First-principles data

ScGe2BiS5 (space group R3m, rhombohedral) by optPBE-vdW => E_form -0.83 eV/atom
V2SnS2Se4 (space group C2/m, monoclinic) by HSE06+D3(BJ) (remark: doubtful: it includes the strain energy of another functional's geometry) => E_form -0.58 eV/atom
intermetallic Hf2Al (space group I4/mmm, tetragonal) by OFR2 => E_form -0.27 eV/atom
Sc3Mn2PtGe3 (space group Amm2), spins ferromagnetic by DFT-PBEsol => E_form -0.77 eV/atom
PdTiGeSi (space group Pmn2_1, orthorhombic) by MACE-MPA-0 (machine-learned potential) (remark: doubtful: it relaxed to a cell whose proportions differ from the given one's by over 8%) => E_form -0.43 eV/atom
Ta2IrGe2 (space group P4/mbm) by SCAN (remark: doubtful: it includes the strain energy of another functional's geometry) => E_form -0.24 eV/atom
B6PBi3Sb2 (space group P3m1, trigonal) by DFT-r2SCAN => E_form 0.53 eV/atom
Sr7Bi3O2 (strontium bismuth oxide) (space group I4/mmm, tetragonal) by DFT-HSE06 => E_form -1.57 eV/atom
BaCd2 (space group Imma) by MACE-MPA-0 (machine-learned potential) => E_form -0.35 eV/atom
FeCaSrBaO6 (space group P4_2/mmc, tetragonal) by DFT-PBEsol => E_form -2.23 eV/atom
GeWSSe3 (space group Pm) by PET-MAD-S 1.6 (machine-learned potential) (remark: doubtful: it includes the strain energy of another functional's geometry) => E_form -0.34 eV/atom
Y4PtTe3 (yttrium platinum telluride) (space group Cmmm, orthorhombic) by DFT-PBEsol => E_form -1.33 eV/atom
Sc5Sb4Se (space group Immm, orthorhombic) by mBEEF (remark: doubtful: it includes the strain energy of another functional's geometry) => E_form -1.15 eV/atom
intermetallic Ir2HgGa (space group Fm-3m, cubic) by DFT-PBEsol => E_form 0.16 eV/atom
Zn3HgSTe3 (space group R3m, rhombohedral) by PET-MAD-S 1.6 (machine-learned potential) => E_form -0.52 eV/atom
Ga2In2SSe3 (space group Pm, monoclinic) by r2SCAN+rVV10 (remark: doubtful: it includes the strain energy of another functional's geometry) => E_form -0.67 eV/atom